Simulation summary

| crystal | case | method | remark | net Bader charge of the phosphorus atom in the ground state [e] | Bader charge on core-ionised P, counting the hole's positive charge [e] | Bader electrons gained by the adsorbate upon core-hole creation (overestimates the charge transfer) |
|---|---|---|---|---|---|---|
| pristine (0001) facet of β-phase Si₃N₄ | P atom (in PH2; bonded to 2 H, and to Si of the surface) of reacted PH3 (split into PH2 (on Si) and H (on N)), coverage 0.67 per nm² | r²SCAN on r²SCAN+rVV10 geometries | the surface is metastable, as it has a lower form; other products may be lower | 0.38 | -0.18 | 0.35 |